Simulation summary

With r²SCAN on r²SCAN+rVV10 geometries, we obtain for a surface Ti atom (bonded to 6 O; 1.5 Å below the adsorbate-free surface's top heavy atom) beside the adsorbed product of the step O-H* + Ti(OMe)4 → O-Ti(OMe)3* + MeOH on (001)-oriented anatase TiO2 after surface hydroxylation (4.7 × 10¹⁴ terminal OH groups/cm²) (surface coverage 0.78 nm⁻²) (remark: the real surface's full reconstruction is left out; the product may have lower forms) a Bader charge of Ti (ground state) of 2.32 e.